Crystal; Symmetry; Theory; Result
ZnPt(CN)6; #225; hybrid DFT (HSE06); "calculated least direct gap 7.14 eV; calculated band gap with spin-orbit coupling 7.02 eV; calculated least direct gap with spin-orbit coupling 7.02 eV"
Sr3GeN3; #148; DFT (r2SCAN); "electron mass (in the ab plane) 0.79 m_e; electron mass (along c) 1.7 m_e"
La3Pd4Zn7; #12; DFT (r2SCAN); bulk modulus 89 GPa
Ti4SnGeN2; P-6m2; DFT (r2SCAN); field gradient Vzz (N) 0.04 ×10²¹ V/m²
HfNiP; P63/mmc; DFT (r2SCAN); volume 14.3 Å³ per atom
KFeZrSe3; #11; r²SCAN+rVV10; band centre from the valence band top (filled shells, Se 4p) -3.32 eV
C13H12O2; #2; r²SCAN+rVV10; distance to the next valence band 0.24 eV
Au7Sn2Ge2; C2/m; DFT (r2SCAN); "plasma frequency 4.97 eV; rms Fermi velocity 7.30 ×10⁵ m/s; resistivity times mean free path 15.9 ×10⁻¹⁶ Ω m²; lowest plasma frequency 3.87 eV; highest plasma frequency 5.97 eV; resistivity times mean free path along best axis 11.6 ×10⁻¹⁶ Ω m²"